Crystal; Space group; Case; Theory; Calculated band gap [eV]; observed
YAlN2; P3m1; -; HSE06@PBE; 2.89; -
w-BN; P63mc; -; GW (G0W0 from PBE); 6.72; BN (hexagonal, P63/mmc): band gap 5.97 eV (bulk)
rock-salt sodium fluoride; -; at a pressure of 6 GPa; HSE06@PBE; 9.12; NaF (rock-salt, Fm-3m) at ambient pressure: band gap 12.0 eV (approximate)
rubidium lanthanum selenide (RbLaSe2); R-3m, no. 166; -; DFT-LDA; 2.05; -